| crystal | symmetry | method | result |
|---|---|---|---|
| Ag2Zn4Al3 | C2/m | DFT (r2SCAN) | electric field gradient V_zz at Ag 1.24 ×10²¹ V/m²; EFG asymmetry parameter η at the Ag site 0.10 |
| C16H14N2O10 | P-1 | r2SCAN+rVV10 | electric field gradient V_zz at N -10.7 ×10²¹ V/m²; EFG asymmetry parameter η at the N site 0.33; magnitude of the N quadrupole coupling constant 5.28 MHz; highest nuclear quadrupole resonance frequency of nitrogen 4.40 MHz |
| SrPd6Ga4 | P-6m2 | DFT (r2SCAN) | electric field gradient V_zz at Sr -2.62 ×10²¹ V/m²; EFG asymmetry parameter η at the Sr site 0.00; magnitude of the Sr quadrupole coupling constant 19.4 MHz; highest nuclear quadrupole resonance frequency of strontium 3.23 MHz |
| Sr2Mn2OSe2F2 | I4/mmm | DFT (r2SCAN) | electric field gradient V_zz at Se 1.23 ×10²¹ V/m²; EFG asymmetry parameter η at the Se site 0.00; electric field gradient V_zz at F 0.40 ×10²¹ V/m²; EFG asymmetry parameter η at the F site 0.00 |